Calculated properties

PBEsol+D3 predicts that a thin film exposing the (112̄0) face of CdInSbSe (about 9 Å thick (on the ordered crystal's own axes), with Bi for the outermost Sb) has a valence band maximum below the vacuum level of 4.8 eV.
HISS predicts that the (101) surface of LiYF4 [I41/a] (9.3 Å film) (remark: doubtful: the cell's symmetry or starting geometry may have kept it from a lower structure) has a valence band maximum below the vacuum level of 10.4 eV.
DFT (PBEsol) predicts that orthorhombic CsCuSe(100) surface [Cmcm, no. 63] (5.4 Å film) has a valence band maximum below the vacuum level of 2.1 eV.
DFT (PBEsol) predicts that an atomically thin sheet of GaSe has a valence band maximum below the vacuum level of 5.9 eV.
PBEsol+D3(BJ) predicts that the (11-20) surface of Al2BP2As [P3m1] (7.4 Å film) has a valence band maximum below the vacuum level of 5.2 eV.
DFT (r2SCAN) gives the (100) surface of InGaWO6 [P-421m] (9.4 Å film) a valence band maximum below the vacuum level of 7.7 eV.
r2SCAN+SOC predicts that monoclinic BaAuSbSe₃(010) surface [P2₁/m, no. 11] (8.1 Å film) has a valence band maximum below the vacuum level of 5.0 eV.
r2SCAN+SOC predicts that orthorhombic Rb₂PdN₂O₄Cl₂(100) surface [Cmce, no. 64] (7.6 Å film) has a valence band maximum below the vacuum level of 5.3 eV.
SCAN+rVV10 gives an atomically thin sheet of rhombohedral HfSe₂ [R3̄m, no. 166] (1 layer) a valence band maximum below the vacuum level of 5.9 eV.
DFT (PBEsol) predicts that a thin film exposing the (112̄0) face of MgLa₂HfO₆ (about 11 Å thick) has a valence band maximum below the vacuum level of 5.9 eV.
hybrid DFT (HSE06) predicts that the (110) surface of Cs2Sb [Pnma] (8.8 Å film) has a valence band maximum below the vacuum level of 1.4 eV.
r2SCAN+D3(BJ) gives a sheet of BiSb3S3Te3 [Pm] (1 layer) (remark: doubtful) a valence band maximum below the vacuum level of 5.4 eV.
hybrid DFT (HSE06) gives monoclinic Hg₃ZnS₄(010) surface [Cm, no. 8] (4.0 Å film) a valence band maximum below the vacuum level of 6.2 eV.
DFT (r2SCAN) gives the (100) surface of Na2TlNbO4 [I-42m] (11.8 Å film) a valence band maximum below the vacuum level of 6.4 eV.
vdW-DF3-opt2 gives the (110) surface of GaAl4N5 [I4/m] (13.7 Å film) a valence band maximum below the vacuum level of 5.4 eV.
hybrid DFT (HSE06) predicts that the (010) surface of Cd2ZnSeTe2 [Cm] (8.8 Å film) has a valence band maximum below the vacuum level of 6.0 eV.